DFT results

intermetallic HfIrPdZn (space group No. 119)
functional: r2SCAN
modulus of the iridium nuclear quadrupole coupling e²Qq/h: 72.5 MHz
highest-frequency Ir NQR line: 36.3 MHz

SrIrPdGaSn (space group No. 129)
functional: r2SCAN
modulus of the iridium nuclear quadrupole coupling e²Qq/h: 161 MHz
highest-frequency Ir NQR line: 80.7 MHz

intermetallic SrAuGa₃ (space group No. 107)
functional: r2SCAN
modulus of the gold nuclear quadrupole coupling e²Qq/h: 122 MHz
highest-frequency Au NQR line: 60.9 MHz

potassium gold zirconium sulfide (KAuZrS₃) (space group No. 11)
functional: r2SCAN
modulus of the gold nuclear quadrupole coupling e²Qq/h: 317 MHz
highest-frequency Au NQR line: 159 MHz

La2Pd4AuAl3 (space group P-4m2)
functional: r2SCAN
modulus of the gold nuclear quadrupole coupling e²Qq/h: 85.6 MHz
highest-frequency Au NQR line: 42.8 MHz

strontium iridium oxide (SrIrO₄) (space group No. 57)
functional: r2SCAN
modulus of the iridium nuclear quadrupole coupling e²Qq/h: 1029 MHz
highest-frequency Ir NQR line: 518 MHz

lanthanum manganese boride (La₅Mn₂B₆) (space group No. 166)
functional: r2SCAN
modulus of the boron nuclear quadrupole coupling e²Qq/h: 0.492 MHz
highest-frequency B NQR line: 0.247 MHz

intermetallic Ba₂NiIn (space group No. 8)
functional: r²SCAN+rVV10
modulus of the indium nuclear quadrupole coupling e²Qq/h: 187 MHz
highest-frequency In NQR line: 28.6 MHz

intermetallic Sr₈Pd₂Ga (space group No. 8)
functional: r2SCAN
modulus of the gallium nuclear quadrupole coupling e²Qq/h: 23.5 MHz
highest-frequency Ga NQR line: 11.9 MHz

intermetallic V₂RuIr (space group No. 38)
functional: r2SCAN
modulus of the iridium nuclear quadrupole coupling e²Qq/h: 80.6 MHz
highest-frequency Ir NQR line: 46.1 MHz

intermetallic La₃IrIn₅ (space group No. 189)
functional: r2SCAN
modulus of the iridium nuclear quadrupole coupling e²Qq/h: 115 MHz
highest-frequency Ir NQR line: 57.7 MHz

strontium bismuth iridium oxide (Sr₂BiIrO₆) (space group No. 148)
functional: r2SCAN
modulus of the bismuth nuclear quadrupole coupling e²Qq/h: 20.0 MHz
highest-frequency Bi NQR line: 3.33 MHz
electric field gradient (EFG) V_zz at iridium nuclei: -31.1 ×10²¹ V/m²
electric field gradient asymmetry η at the iridium nucleus: 0.00
modulus of the iridium nuclear quadrupole coupling e²Qq/h: 613 MHz
highest-frequency Ir NQR line: 306 MHz